DFT results

Ge(100)(2×1)-Cl, one Cl atop each dimer atom, etch step (*Ge)2GeCl2 + HCl(g) → (*Ge)GeCl3 + *GeH (HCl breaking the Ge-Ge back bond; once the site has reacted with 1 HCl), 1.28 nm² cell by r2SCAN+rVV10 (remark: includes the strain of a crowded layer) → length of the newly formed Ge-Cl bond in the product 2.16 Å, length of the newly formed Ge-H bond in the product 1.53 Å